SnGe [P21] | PET-OMAD-S (machine-learned potential) | bulk modulus B0 44 GPa
CuNCO [Cmcm] | rVV10 | bulk modulus B0 22 GPa
Ta2W2Co [I4/mmm, No. 139], on the lattice of Ta2W2Ru | PET-OMat-S (machine-learned potential) | bulk modulus B0 198 GPa
ordered ZrS1.5Se0.5 [Fmm2, No. 42] | rVV10 | bulk modulus B0 93 GPa
CSe2 [P42/mnm], at 0.5 GPa | rVV10 | bulk modulus B0 11 GPa
PuAl3 [Pm-3m, No. 221] | PET-OMat-S (machine-learned potential) | bulk modulus B0 71 GPa
ordered LiCNTe0.5Se0.5 [P3m1, No. 156] | MACE-MPA-0 (machine-learned potential) | bulk modulus B0 19 GPa
Tl2MnSiTe4 [I-42m, No. 121] | r2SCAN | bulk modulus B0 24 GPa
UCu2P2O10 [C2/m, No. 12] | PET-OMat-S (machine-learned potential) | bulk modulus B0 91 GPa
Li3Mg [Fm-3m, No. 225], on the lattice of Li3Tl | PET-OMat-S (machine-learned potential) | bulk modulus B0 23 GPa
GdCdAsO [P4/nmm, No. 129] | MACE-MPA-0 (machine-learned potential) | bulk modulus B0 78 GPa
Ba2MnMoO6 [Fm-3m, No. 225] | PBEsol (remark: doubtful: the k-mesh, or the interpolation on it, may be too coarse) | bulk modulus B0 91 GPa
MgCoMn2B [P4/mmm, No. 123] | PET-OMat-S (machine-learned potential) | bulk modulus B0 106 GPa
LaVMnP2 [I-4m2] | PET-OMat-S (machine-learned potential) | bulk modulus B0 83 GPa
C6H5BrN2 [P-1] | r²SCAN+D3(BJ) | bulk modulus B0 11 GPa
TiSn2NbTe8 [P3m1, No. 156] | rVV10 | bulk modulus B0 33 GPa
TlNiScF6 [P312, No. 149] | CHGNet 0.3.0 (machine-learned potential) | bulk modulus B0 31 GPa
antifluorite Li2Te [Fm-3m] | optB88-vdW | bulk modulus B0 27 GPa
Y4CoCuPd [P2/m, No. 10] | r2SCAN | bulk modulus B0 69 GPa
NiTlSe [C2/m] | PET-OMat-S (machine-learned potential) | bulk modulus B0 25 GPa
RhPd7 [Fm-3m, No. 225] | MACE-MPA-0 (machine-learned potential) | bulk modulus B0 153 GPa
Pd5PbSb [P4/mmm, No. 123] | PET-MAD-S 1.6 (machine-learned potential) | bulk modulus B0 124 GPa
scandium pyrogermanate (Sc2Ge2O7) [C2/m, No. 12], at 9 GPa | rigid-ion Morse (force field) | bulk modulus B0 206 GPa
LiZrCoSi [F-43m, No. 216] | HSE06 | bulk modulus B0 157 GPa